Calculated properties

1. SeSnY₂ (I4₁/amd, No. 141), temperature: 300, mass of: Se, mass: 32.0: Boltzmann equation in r2SCAN, with Se's mass set to 32 (remark: without scattering by electrons; metallic, and in good metals electrons carry most of the heat; the lattice part leaves out scattering by electrons, so may be too high) κl,b (300 K, BTE, r2SCAN, mass substitution on one element) 12.64 W m-1 K-1, c-axis lattice thermal conductivity at room temperature from the Boltzmann transport equation in r2SCAN with the atomic mass of one element altered 7.96 W m-1 K-1
2. InOSc₂ (P6₃/mmc, No. 194), temperature: 300, grain: 20, mass of: In, mass: 60.0: Boltzmann equation in r2SCAN, with In's mass set to 60 (remark: without scattering by electrons; metallic, and in good metals electrons carry most of the heat; the lattice part leaves out scattering by electrons, so may be too high) κl,b (300 K, BTE, r2SCAN, mass substitution on one element) 13.63 W m-1 K-1, c-axis lattice thermal conductivity at room temperature from the Boltzmann transport equation in r2SCAN with the atomic mass of one element altered 8.49 W m-1 K-1, mean phonon thermal conductivity κph for 20 nm grains at room temperature from the Boltzmann transport equation with r2SCAN force constants and an altered mass for one atomic species 5.22 W m-1 K-1
3. Ga₂La₂OSc₂ (I4/mmm, No. 139), temperature: 300, mass of: La, mass: 87.6: Boltzmann equation in r2SCAN, with La's mass set to 87.6 (remark: without scattering by electrons; metallic, and in good metals electrons carry most of the heat; the lattice part leaves out scattering by electrons, so may be too high) κl,b (300 K, BTE, r2SCAN, mass substitution on one element) 10.58 W m-1 K-1, c-axis lattice thermal conductivity at room temperature from the Boltzmann transport equation in r2SCAN with the atomic mass of one element altered 2.96 W m-1 K-1
4. CrSe₃Sn (R-3, No. 148), temperature: 300, mass of: Sn, mass: 28.1: Boltzmann equation in r2SCAN+rVV10, with Sn's mass set to 28.1 (remark: without scattering by spins) κl,b (300 K, BTE, r2SCAN, mass substitution on one element) 10.81 W m-1 K-1, c-axis lattice thermal conductivity at room temperature from the Boltzmann transport equation in r2SCAN with the atomic mass of one element altered 1.37 W m-1 K-1
5. PbCu2CdTe3S (Cm), temperature: 300, mass of: Pb, mass: 15.0: Boltzmann equation in r2SCAN+rVV10, with Pb's mass set to 15 (remark: without scattering by electrons) κl,b (300 K, BTE, r2SCAN, mass substitution on one element) 3.65 W m-1 K-1, c-axis lattice thermal conductivity at room temperature from the Boltzmann transport equation in r2SCAN with the atomic mass of one element altered 2.80 W m-1 K-1
6. Sc2SiTe (R-3m), temperature: 300, mass of: Te, mass: 45.0: Boltzmann equation in r2SCAN, with Te's mass set to 45 (remark: without scattering by electrons; metallic, and in good metals electrons carry most of the heat; the lattice part leaves out scattering by electrons, so may be too high) κl,b (300 K, BTE, r2SCAN, mass substitution on one element) 24.21 W m-1 K-1, c-axis lattice thermal conductivity at room temperature from the Boltzmann transport equation in r2SCAN with the atomic mass of one element altered 23.21 W m-1 K-1
7. Y2GaTe (R-3m), temperature: 300, mass of: Te, mass: 300.0: Boltzmann equation in r2SCAN, with Te's mass set to 300 (remark: without scattering by electrons; metallic, and in good metals electrons carry most of the heat; the lattice part leaves out scattering by electrons, so may be too high) κl,b (300 K, BTE, r2SCAN, mass substitution on one element) 4.21 W m-1 K-1, c-axis lattice thermal conductivity at room temperature from the Boltzmann transport equation in r2SCAN with the atomic mass of one element altered 5.07 W m-1 K-1
8. BaP₂Sn₂ (R-3m, No. 166), temperature: 300, mass of: P, mass: 75.0: Boltzmann equation in r2SCAN+rVV10, with P's mass set to 75 (remark: without scattering by electrons) κl,b (300 K, BTE, r2SCAN, mass substitution on one element) 4.34 W m-1 K-1, c-axis lattice thermal conductivity at room temperature from the Boltzmann transport equation in r2SCAN with the atomic mass of one element altered 2.88 W m-1 K-1